{"formula": "NbW2C2N", "sg": "P3m1", "xc": "DFT (LDA)", "cell length a [Å]": 2.902, "c-axis length [Å]": 8.502}
{"formula": "BiSbSTe2", "sg": "R3m", "case": "sheet, 1 layer", "xc": "MACE-MPA-0+D3(BJ) (machine-learned potential)", "cleaving energy [J/m^2]": 0.48}